First-principles data

Crystal  Space group  Case  Method  Remark  Result
YMn2GeSi  I4mm  -  AM05  -  average DOS within approximately ±0.2 eV of the Fermi level 0.575 states/eV per atom; degree of spin polarisation around E$_{F}$ -16.95 %; largest local magnetic moment (spin contribution) 1.827 μ_B
Pb$_{3}$SnSe$_{3}$S  No. 8  -  GGA-PBEsol  -  arithmetic mean of the Voigt and Reuss shear moduli 29.90 GPa; isotropic Young's modulus in the Voigt–Reuss–Hill (VRH) scheme 75.85 GPa; highest zone-center phonon frequency of the computed cell 175.0 1/cm; mixing enthalpy with respect to C2/m Pb$_{3}$SnS$_{4}$ and C2/m Pb$_{3}$SnSe$_{4}$ 3.948 meV atom⁻¹; ν (Hill average) 0.268; polycrystalline longitudinal sound velocity 3.498 km s⁻¹
ordered Sc$_{0.75}$Ga$_{0.25}$N  No. 47  (010) in-plane biaxial strain of +0.8%  HLE17  -  theoretical energy band gap 0.93 eV
Ti2V3S4Se6  P3m1  -  DFT-LDA  -  net magnetic moment μ 0.15 Bohr magnetons per atom
Hf2TiS3Se3  P3m1  -  r2SCAN0  -  theoretical direct band gap 1.899 eV
AlB3P2Sb2  Cmm2  at 3 GPa  HSE  doubtful  theoretical direct band gap 0.350 eV
Cd2Hg2ZnS5  R3m  -  SCAN+rVV10  -  theoretical energy band gap 0.44 eV
K$_{3}$AlP$_{2}$ (potassium aluminum phosphide)  No. 72  +2.4% biaxial (001) strain at constant perpendicular cell length  r²SCAN  -  theoretical energy band gap 1.08 eV
W4Pt  R-3m  -  DFT-LDA  -  average DOS within approximately ±0.2 eV of the Fermi level 0.976 states/eV per atom
intermetallic V$_{3}$Ru  No. 71  -  optB88-vdW  -  theoretical energy band gap 0.00 eV
SrCaZnBiAs  Cmc21  -  HISS  -  hole conductivity effective mass (directional harmonic mean) 0.152 m_0; mixing enthalpy with respect to Cmc21 SrCaZnAs$_{2}$ and Cmc21 SrCaZnBi$_{2}$ 2.432 meV atom⁻¹
Hf2SiO  P63/mmc  -  HSE  -  compression modulus 176 GPa